DFT results

[strained cells' levels (r2SCAN, without spin-orbit coupling)] Si2Te3 (space group Cm, No. 8), temperature: 600, bands: hse06, carriers: electrons, doping: 19: conduction-band deformation potential = 0.8 eV
[DFT (r2SCAN)] HfTiGeO6 (space group P21/c, No. 14): net magnetization = 0.00 μ_B/atom
[r2SCAN+rVV10] Er15Ga2Si14 (space group Immm): majority-minus-minority spin polarisation of the current = 0.00 %, rms electron velocity at the Fermi level = 4.44 10⁵ m/s, ω_p,min over all directions = 1.76 eV, ρ × λ = 20.0 10⁻¹⁶ Ω m², ρλ along the best axis = 8.5 10⁻¹⁶ Ω m², highest ρλ among the transport axes = 73.0 10⁻¹⁶ Ω m²
[DFT (r2SCAN)] Zn2GaGeI3 (space group Pmm2, No. 25): cell volume per atom = 32.2 Å^3/atom
[r2SCAN+rVV10] Mg3ZnPo4 (space group P-43m), temperature: 300: κ_L along c at 300 K (r2SCAN-BTE) = 5.14 W/mK
[DFT (r2SCAN)] Ti2Sn6Ge2O5 (space group P21, No. 4): elastic shear modulus = 35 GPa, Young's modulus of elasticity = 86 GPa
[DFT (r2SCAN)] Sc2Ti3N4 (space group Immm, No. 71): volumetric mass density = 4.72 g/cm³, E_compound − E_competing phases = 70 meV atom⁻¹, cohesive energy of the solid = 6.41 eV per atom, D(E_F) = 0.41 per eV per atom
[r2SCAN+rVV10] CsRb3(SeH)2I2 (space group R-3m): cell volume per atom = 37.9 Å^3/atom